crystal  space group  method  result
Ba2Nb2O7  C2/m  r2SCAN  shear elastic modulus 15.1 GPa; tensile modulus 41.2 GPa; Poisson's ratio σ 0.37; density ρ 4.23 g/cc; bulk modulus of elasticity 48.7 GPa; universal anisotropy index A^U 5.1
LiGd$_{2}$MoO$_{6}$  C2/m  r2SCAN+U  energy above the convex hull 70 meV per atom; density ρ 7.15 g/cc